Calculations on interstitial C (charge +2; 3.9 Å into the amorphous SiO2 from the interface; nearest its centre are C at 0.0 Å, O at 1.2 Å and O at 1.4 Å) in a stack of SiO2 on 4H-SiC(11-20) with PBEsol on HSE06 geometries (remark: atoms' shifts narrowly missed their lab check; one small model of the interface; includes a wider rearrangement of the stack; not converged with the cell's size) yield a defect-induced initial-state O 1s binding-energy shift for one atom 4.0 Å from the defect center (3rd highest value among 3 site types at that distance) of 0.06 eV, an initial-state ΔBE(O 1s) due to the defect (single atom, 2nd highest ΔBE of 3 site types 4.0 Å from defect center) of 0.12 eV and an initial-state O 1s core-level shift (CLS) in binding energy due to the defect for a single atom at 4.0 Å from its centre (highest in value of 3 inequivalent sites there) of 0.98 eV.
With PBEsol on r2SCAN geometries, we obtain for N on O's site (4.3 Å into the monoclinic HfO2(010) from the electrode's outer plane; nearest its centre are N at 0.0 Å, Hf at 2.1 Å and Hf at 2.2 Å) in a stack of monoclinic HfO2(010) between TiN(001) electrodes (remark: atoms' shifts narrowly missed their lab check; one small model of the interface; the stack has a lower, rebuilt form; includes a wider rearrangement of the stack) a defect-induced O 1s core-level binding energy shift (initial-state approximation, single atom at 2.7 Å from the defect centre, higher-valued of 2 groups there) of 0.25 eV, an initial-state ΔBE(O 1s) due to the defect (avg. of 2 atoms, 2.8 Å from defect center) of -0.12 eV, a defect-induced O 1s BE shift in the initial-state approximation (one atom, 3.1 Å from the defect center) of 0.55 eV, a defect-induced O 1s BE shift in the initial-state approximation (one atom, 3.4 Å from the defect center) of -0.20 eV, a defect-induced O 1s BE shift in the initial-state approximation (one atom, 3.6 Å from the defect center) of 0.09 eV and a defect-induced Hf 4f BE shift in the initial-state approximation (one atom, 3.7 Å from the defect center) of 0.04 eV.